DFT results

Formula  System  Method  Remark  Cu–O bond-stretching force constant (3 nearest O neighbours) [eV/Å²]  Spring constant for stretching between copper and the closest indium atom [eV/Å²]  Radial spring constant between copper and the 4th to 6th closest oxygen atoms [eV/Å²]  Cu–In stretching force constant for the 2nd to 4th nearest In atoms [eV/Å²]
bixbyite In2O3  Cu_i center, charge state +1  PBEsol  rough, as an atom is too loosely held to be harmonic  1.5  6.7  -0.1  4.0